{"compound": "TiAl3-type Pt₃V", "system": "spin-paired calculation", "method": "r²SCAN", "DOS near EF (about ±0.4 eV) [states/eV per atom]": 0.913}
{"compound": "orthorhombic NiPt₄Mn₃", "space_group": "Cmmm, no. 65", "method": "SOGGA", "remark": "doubtful: it includes the strain energy of another functional's geometry", "heat of formation [eV/atom]": -0.3}
{"compound": "rhombohedral GeSn₆C", "space_group": "R3m, no. 160", "method": "MS0", "DOS near EF (about ±0.2 eV) [states/eV per atom]": 0.288}
{"compound": "rhombohedral AlScLa₂O₆", "space_group": "R3̄, no. 148", "method": "WC", "cell volume per atom [Å^3/atom]": 12}
{"compound": "triclinic C₁₈H₁₂N₂S₂", "space_group": "P1̄, no. 2", "method": "SCC-DFTB+LJ (tight binding)", "calculated lowest direct band-gap energy E_dir [eV]": 0.937}
{"compound": "α-Bi₂SeO₅", "method": "HSE06+D3(BJ)", "remark": "doubtful", "electron band mass [m0]": 0.65}
{"compound": "rhombohedral FeRe₃Hf₂", "space_group": "R3̄m, no. 166", "method": "r²SCAN", "heat of formation [eV/atom]": -0.4}
{"compound": "hexagonal lithium disulfide (LiS)", "space_group": "P6₃/mmc, no. 194", "system": "under biaxial strain of +4.5% in the (0001) plane", "method": "TPSS", "electron band mass [m0]": 0.65}